Calculated properties

Formula, Symmetry, System, Functional, Result
MnFeGe, P-3m1, -, r²SCAN+DMFT at 600 K with a fixed double counting, sensitivity of the electrical resistivity to a factor-of-ten decrease in the assumed scattering rate 4 %; DMFT power factor in the paramagnetic state at 600 K 0.3 μW/(cm K²); electronic contribution to the thermal conductivity at 600 K (DMFT) 8.21 W m⁻¹ K⁻¹
Fe8Co2Si, C2/m, -, r²SCAN+DMFT at 600 K with a fixed double counting, sensitivity of the electrical resistivity to a factor-of-ten decrease in the assumed scattering rate 5 %; DMFT power factor in the paramagnetic state at 600 K 0.0 μW/(cm K²); electronic contribution to the thermal conductivity of the paramagnetic phase at 600 K (DMFT) 14.5 W m⁻¹ K⁻¹
YMn2PN, Cmcm, -, r²SCAN+DMFT at 600 K with a fixed double counting, sensitivity of the electrical resistivity to a factor-of-ten decrease in the assumed scattering rate 5 %; electronic contribution to the thermal conductivity at 600 K (DMFT) 7.54 W m⁻¹ K⁻¹
Mn2Fe3Ga3, Pmmm, -, r²SCAN+DMFT at 600 K with a fixed double counting, sensitivity of the electrical resistivity to a factor-of-ten decrease in the assumed scattering rate 2 %; DMFT power factor in the paramagnetic state at 600 K 0.0 μW/(cm K²); electronic contribution to the thermal conductivity of the paramagnetic phase at 600 K (DMFT) 9.2 W m⁻¹ K⁻¹
KSbO3-type Bi3Ru3O11, -, -, r²SCAN+DMFT at 600 K, sensitivity of the electrical resistivity to a factor-of-ten decrease in the assumed scattering rate 33 %; electronic contribution to the thermal conductivity of the paramagnetic phase at 600 K (DMFT) 2.6 W m⁻¹ K⁻¹
TbNb2Fe9, R-3m, -, r²SCAN+DMFT at 600 K with a fixed double counting, sensitivity of the electrical resistivity to a factor-of-ten decrease in the assumed scattering rate 9 %; DMFT power factor in the paramagnetic state at 600 K 0.1 μW/(cm K²); electronic contribution to the thermal conductivity of the paramagnetic phase at 600 K (DMFT) 15.2 W m⁻¹ K⁻¹
MnFeAs, P-62m, -, r²SCAN+DMFT at 600 K with a fixed double counting, sensitivity of the electrical resistivity to a factor-of-ten decrease in the assumed scattering rate 1 %; DMFT power factor in the paramagnetic state at 600 K 0.1 μW/(cm K²); electronic contribution to the thermal conductivity of the paramagnetic phase at 600 K (DMFT) 6.4 W m⁻¹ K⁻¹
TiMnGa2, P4/mmm, "double counting: fixed, bands: r2scan, kelvin: 600", r²SCAN+DMFT at 600 K with a fixed double counting, sensitivity of the electrical resistivity to a factor-of-ten decrease in the assumed scattering rate 21 %; DMFT power factor in the paramagnetic state at 600 K 0.0 μW/(cm K²); electronic contribution to the thermal conductivity at 600 K (DMFT) 12.1 W m⁻¹ K⁻¹